DFT results

Fe3CoNi, (11-20)-cut slab, about 7 Å thick, with Ru for the outermost Fe | WC | net moment: 1.2 μB/atom
Ni3AuInBi (space group P3m1), (11-20) surface, 6.6 Å film | DFT-PBEsol | surface energy: 0.9 J/m2
Zr2IrPtSi2 (space group Pmn2_1) | r²SCAN+rVV10+SOC | energy of formation: -1.2 eV/atom
Hf3ZrRu4 (space group Pmmm) | OFR2 | density of states within about 0.4 eV of the Fermi level: 0.285 states/eV per atom
V8Ir (space group I4/mmm) | PET-OMat-S (machine-learned potential) | volume: 13 Å³/atom
Zr2CrTi3 (space group P6_3/mmc) | TM (remark: doubtful: it includes the strain energy of another functional's geometry) | energy of formation: 0.1 eV/atom
CdCo2F6 (space group P-31m), (11-20) surface, 10.3 Å film | HISS | calculated band gap: 5.3 eV
SrLa3Au4 (space group P4/mmm), neutral Sr-on-La antisite (site 2 of 3), 32-atom cell, from the pure elements | DFT-PBEsol | defect formation energy: 0.0 eV
RbYIn2I6 (space group R3) | DFT-r2SCAN | bulk modulus: 11 GPa
TbB12 (space group Fm-3m) | r²SCAN-L | net moment: 0.4 μB/atom
CaMg2Ir (space group Cmcm), substitutional indium impurity at the magnesium site, 1 in 16 | optB88-vdW (remark: doubtful: it includes the strain energy of another functional's geometry) | substitution energy: -0.2 eV
VPt2S3Se3 (space group Cm), 2D sheet, 2 layers | r²SCAN+D3(BJ) (remark: doubtful) | ionization energy: 5.2 eV
Ru2AgCuNi2 (space group Pm) | DFT-PBEsol | volume: 13 Å³/atom
Th2S2SeH2 (space group R-3m) | rVV10 | elastic constant C33: 47.73 GPa | elastic constant C44: 11.92 GPa | Poisson's ratio (Hill average): 0.272
CdZnTe2 (space group P1), substitutional lithium impurity at the zinc site (site 1 of 3), 1 in 6 | DFT-PBEsol | substitution energy: -0.1 eV
CdSnF6 (space group P4/mmm) | DFT (LDA) | calculated band gap: 0.0 eV